| Compound | Space group | System | Theory | Result |
|---|---|---|---|---|
| Al₂Co | No. 225 | - | LDA | lowest zone-centre optic mode frequency (negative when imaginary) 288.3 1/cm |
| Hf₃S₄Se₂ | No. 156 | - | rVV10 | lowest zone-centre optic mode frequency (negative when imaginary) 18.79 1/cm |
| Pd2Co3In3 | P-62m | - | PBEsol | lowest zone-centre optic mode frequency (negative when imaginary) -28.74 1/cm |
| ZnHfF6 | R-3 | on the lattice of ZnTiF6 | PBEsol | lowest zone-centre optic mode frequency (negative when imaginary) 101.7 1/cm; mean high-frequency relative permittivity 2.379; n_avg (long-wavelength limit, mean over directions) 1.542; signed birefringence (nε − nω) -0.004 |
| PtSi₂ | No. 225 | - | r2SCAN | lowest zone-centre optic mode frequency (negative when imaginary) 254.9 1/cm |
| ScPd2Ga | P4/mmm | - | HSE06 | lowest zone-centre optic mode frequency (negative when imaginary) 91.77 1/cm |
| AuZn5 | P-62m | -1% biaxial strain in the (0001) plane | MACE-MPA-0 (machine-learned potential) | lowest zone-centre optic mode frequency (negative when imaginary) 52.54 1/cm |
| AsGa₂In₂N₃ | No. 25 | (010) in-plane biaxial strain of +2.4% | PBEsol | lowest zone-centre optic mode frequency (negative when imaginary) 59.65 1/cm |